First-principles data

| crystal | space group | system | functional | result |
|---|---|---|---|---|
| Hf2GaN | R-3m | - | BEEF-vdW | basal-plane ρλ 15.69 10⁻¹⁶ Ω m²; c-axis resistivity scaling figure of merit (ρ_0λ) 15.73 10⁻¹⁶ Ω m² |
| CaLa | R-3m | - | SOGGA11 | basal-plane ρλ 11.47 10⁻¹⁶ Ω m²; c-axis resistivity scaling figure of merit (ρ_0λ) 13.89 10⁻¹⁶ Ω m² |
| IrRuSrAs2 | I-4m2 | - | DFT (PBEsol) | basal-plane ρλ 20.15 10⁻¹⁶ Ω m²; c-axis resistivity scaling figure of merit (ρ_0λ) 21.94 10⁻¹⁶ Ω m²; Poisson's ratio ν_H in the Hill approximation 0.316; polycrystalline P-wave velocity 4.000 km s⁻¹; v_t (polycrystal) 2.075 km s⁻¹; Debye temperature (elastic) 256.9 K |
| TiAu2 | P4/nmm | - | DFT (PBEsol) | basal-plane ρλ 11.21 10⁻¹⁶ Ω m²; c-axis resistivity scaling figure of merit (ρ_0λ) 37.16 10⁻¹⁶ Ω m²; Poisson's ratio ν_H in the Hill approximation 0.361 |
| SrCa2Si | P4/mmm | on the lattice of SrCa2Ga | DFT (r2SCAN) | basal-plane ρλ 20.47 10⁻¹⁶ Ω m²; c-axis resistivity scaling figure of merit (ρ_0λ) 16.40 10⁻¹⁶ Ω m² |
| Cu2Ni | P-3m1 | - | optB88-vdW | basal-plane ρλ 6.583 10⁻¹⁶ Ω m²; c-axis resistivity scaling figure of merit (ρ_0λ) 10.12 10⁻¹⁶ Ω m² |
| SnGaMg2 | I4/mmm | - | DFT (r2SCAN) | basal-plane ρλ 7.039 10⁻¹⁶ Ω m²; c-axis resistivity scaling figure of merit (ρ_0λ) 9.775 10⁻¹⁶ Ω m² |
| HfGaAl2 | P4/mmm | - | SG4 | basal-plane ρλ 8.891 10⁻¹⁶ Ω m²; c-axis resistivity scaling figure of merit (ρ_0λ) 8.598 10⁻¹⁶ Ω m²; Poisson's ratio ν_H in the Hill approximation 0.281; polycrystalline P-wave velocity 4.930 km s⁻¹; v_t (polycrystal) 2.723 km s⁻¹; Debye temperature (elastic) 354.5 K |
| ZrLa2N3 | P-3m1 | - | DFT (PBEsol) | basal-plane ρλ 16.22 10⁻¹⁶ Ω m²; c-axis resistivity scaling figure of merit (ρ_0λ) 17.44 10⁻¹⁶ Ω m²; Poisson's ratio ν_H in the Hill approximation 0.263; polycrystalline P-wave velocity 6.346 km s⁻¹; v_t (polycrystal) 3.600 km s⁻¹; Debye temperature (elastic) 478.8 K |
| WNi2Cu | P4/mmm | - | r2SCAN+rVV10 | basal-plane ρλ 8.436 10⁻¹⁶ Ω m²; c-axis resistivity scaling figure of merit (ρ_0λ) 10.28 10⁻¹⁶ Ω m² |
| VWTa2 | P4/mmm | - | DFT (r2SCAN) | basal-plane ρλ 4.990 10⁻¹⁶ Ω m²; c-axis resistivity scaling figure of merit (ρ_0λ) 5.341 10⁻¹⁶ Ω m² |
| IrMo2 | I4/mmm | - | DFT (r2SCAN) | basal-plane ρλ 8.629 10⁻¹⁶ Ω m²; c-axis resistivity scaling figure of merit (ρ_0λ) 11.10 10⁻¹⁶ Ω m² |
| Mo4WNb | P3m1 | - | DFT (PBEsol) | basal-plane ρλ 7.225 10⁻¹⁶ Ω m²; c-axis resistivity scaling figure of merit (ρ_0λ) 7.029 10⁻¹⁶ Ω m²; Poisson's ratio ν_H in the Hill approximation 0.303; polycrystalline P-wave velocity 6.118 km s⁻¹; v_t (polycrystal) 3.255 km s⁻¹; Debye temperature (elastic) 432.4 K |
| YIr2B2C | I4/mmm | - | DFT (PBEsol) | basal-plane ρλ 11.44 10⁻¹⁶ Ω m²; c-axis resistivity scaling figure of merit (ρ_0λ) 14.38 10⁻¹⁶ Ω m²; Poisson's ratio ν_H in the Hill approximation 0.376; polycrystalline P-wave velocity 5.406 km s⁻¹; v_t (polycrystal) 2.411 km s⁻¹; Debye temperature (elastic) 350.5 K |
| AlNb2Hf | P4/mmm | on the lattice of TaNb2Al | DFT (r2SCAN) | basal-plane ρλ 11.31 10⁻¹⁶ Ω m²; c-axis resistivity scaling figure of merit (ρ_0λ) 8.865 10⁻¹⁶ Ω m² |
| Ir2LaSiAs | I4mm | - | DFT (PBEsol) | basal-plane ρλ 22.16 10⁻¹⁶ Ω m²; c-axis resistivity scaling figure of merit (ρ_0λ) 13.49 10⁻¹⁶ Ω m²; Poisson's ratio ν_H in the Hill approximation 0.253; polycrystalline P-wave velocity 4.912 km s⁻¹; v_t (polycrystal) 2.823 km s⁻¹; Debye temperature (elastic) 359.0 K |
| fcc Ca | - | -1.5% uniaxial strain along [111] | DFT (PBEsol) | basal-plane ρλ 12.66 10⁻¹⁶ Ω m²; c-axis resistivity scaling figure of merit (ρ_0λ) 12.90 10⁻¹⁶ Ω m²; elastic strain energy 0.933 meV per atom; σ_uniaxial (tensile > 0) -0.517 GPa |
| Pd2LaMgGe2 | P-3m1 | - | DFT (PBEsol) | basal-plane ρλ 10.81 10⁻¹⁶ Ω m²; c-axis resistivity scaling figure of merit (ρ_0λ) 16.98 10⁻¹⁶ Ω m²; Poisson's ratio ν_H in the Hill approximation 0.313; polycrystalline P-wave velocity 4.590 km s⁻¹; v_t (polycrystal) 2.393 km s⁻¹; Debye temperature (elastic) 299.0 K |
| ZnPd3Ag2 | P4/mmm | - | DFT (PBEsol) | basal-plane ρλ 10.21 10⁻¹⁶ Ω m²; c-axis resistivity scaling figure of merit (ρ_0λ) 12.89 10⁻¹⁶ Ω m²; Poisson's ratio ν_H in the Hill approximation 0.363; polycrystalline P-wave velocity 4.459 km s⁻¹; v_t (polycrystal) 2.066 km s⁻¹; Debye temperature (elastic) 281.4 K |
| Ag2RhBa | R3m | - | DFT (r2SCAN) | basal-plane ρλ 13.02 10⁻¹⁶ Ω m²; c-axis resistivity scaling figure of merit (ρ_0λ) 60.07 10⁻¹⁶ Ω m² |
| RhPtHf4 | P4/mmm | - | DFT (PBEsol) | basal-plane ρλ 11.06 10⁻¹⁶ Ω m²; c-axis resistivity scaling figure of merit (ρ_0λ) 12.15 10⁻¹⁶ Ω m²; Poisson's ratio ν_H in the Hill approximation 0.325; polycrystalline P-wave velocity 4.053 km s⁻¹; v_t (polycrystal) 2.063 km s⁻¹; Debye temperature (elastic) 260.3 K |
| CuNiTe | P4/nmm | - | DFT (PBEsol) | basal-plane ρλ 11.73 10⁻¹⁶ Ω m²; c-axis resistivity scaling figure of merit (ρ_0λ) 13.08 10⁻¹⁶ Ω m²; Poisson's ratio ν_H in the Hill approximation 0.349; polycrystalline P-wave velocity 4.312 km s⁻¹; v_t (polycrystal) 2.078 km s⁻¹; Debye temperature (elastic) 278.9 K |
| YB | R-3m | - | DFT (PBEsol) | basal-plane ρλ 8.686 10⁻¹⁶ Ω m²; c-axis resistivity scaling figure of merit (ρ_0λ) 21.64 10⁻¹⁶ Ω m² |
| SnGaCa4 | P4/mmm | - | DFT (PBEsol) | basal-plane ρλ 20.84 10⁻¹⁶ Ω m²; c-axis resistivity scaling figure of merit (ρ_0λ) 62.41 10⁻¹⁶ Ω m²; Poisson's ratio ν_H in the Hill approximation 0.308; polycrystalline P-wave velocity 4.061 km s⁻¹; v_t (polycrystal) 2.140 km s⁻¹; Debye temperature (elastic) 221.2 K |